interstitial O near the a-SiO2/a-InGaZnO4 interface (model 2), 5.1 Å into the amorphous SiO2 from interface 1, bonded to 2 Si at charge 0, Fermi level at the VBM of amorphous InGaZnO4, against O2 molecules; DFT-r2SCAN (remark: one site in one model; the defect moves or rebonds away from this site; not checked against measurements); ΔHf (q = 0): 0.92 eV
V_O near the HfO2/GaN(0001) interface, 0.8 Å into the amorphous HfO2 from interface 1, the Ga face, (0001), of GaN against HfO2, at a site bonded to 1 Ga + 2 Hf, Fermi level at the VBM of GaN, against O2 molecules; DFT-r2SCAN (remark: one site in one model; not checked against measurements); ΔHf (q = -1): 8.78 eV
Ta_Hf near the a-HfO2/a-SiO2 interface, 0.1 Å into the amorphous HfO2 from interface 2, at a site bonded to 7 O, Fermi level at the VBM of amorphous HfO2, against bcc Ta and hcp Hf; DFT-HSE06 (remark: one site in one model; includes a wider rearrangement of the stack; a hybrid's energy for a metal is a doubtful reference; not checked against measurements); ΔHf (q = +1): -1.13 eV; ΔHf (q = 0): 3.23 eV; ΔHf (q = -1): 7.19 eV
indium interstitial close to the amorphous Al2O3/amorphous InGaZn4O7 interface, 4.6 Å into the amorphous Al2O3 from interface 1, bonded to 5 O at charge +3, bonded to 1 Al + 3 O at charge +1, Fermi level at the VBM of amorphous InGaZn4O7, against tetragonal In; DFT-r2SCAN (remark: one site in one model; not checked against measurements); ΔHf (q = +1): -0.20 eV
C_Si defect near the polar-face SiO2/4H-SiC interface, 2.3 Å into the amorphous SiO2 from interface 2, the C face, (000-1), of 4H-SiC against SiO2, at a site bonded to 4 O, Fermi level at the VBM of 4H-SiC, against graphite and Si; DFT-r2SCAN (remark: one site in one model; includes a wider rearrangement of the stack; involves a charge that breaks a bond of the interface's own; not converged with the cell's size; not checked against measurements); ΔHf (q = -1): 9.85 eV; ΔHf (q = -2): 11.98 eV
CH2CH2OH on C2H5-precovered Ru(0001) (4.9 C2H5/nm²), 1.02 nm² cell; rev-vdW-DF2 (remark: this method missed its lab check on clean surfaces; the layer has a lower arrangement that the search missed; the search may have missed a lower arrangement of the layer); formation energy referenced to gas-phase CH4, H2O and H2: 1.71 eV; ΔΔE_ads vs. clean surface (positive = weaker binding): 0.52 eV
AlF2/D0_23-ZrAl3(110) (Al-terminated); r²SCAN+rVV10//rev-vdW-DF2 (remark: the same calculation in rev-vdW-DF2 missed its lab check); energy of formation from Al(s), HF(g) and H2(g): -3.99 eV
adsorbed cyclo-C(CH2CH3)CH2CH2CHCH on the (100) surface of rhodium; optB88-vdW//rev-vdW-DF2 (remark: the same calculation in rev-vdW-DF2 missed its lab check); reaction energy of formation from gaseous CH4 and gaseous H2: 4.39 eV